First-principles data

reaction H2O* + O* → 2 OH* on Ni-terminated δ-Ni2Si(100) (axes b < a < c) / harmonic transition-state theory on RPBE//rev-vdW-DF2 / log10 of the forward rate constant in s⁻¹ (200 °C, per site at unit coverages) 6.4 / log10 of the forward rate constant in s⁻¹ (300 °C, per site at unit coverages) 7.2 / log10 of the forward rate constant in s⁻¹ (400 °C, per site at unit coverages) 7.8 / log10 of the backward rate constant in s⁻¹ (300 °C, per site at unit coverages) 6.4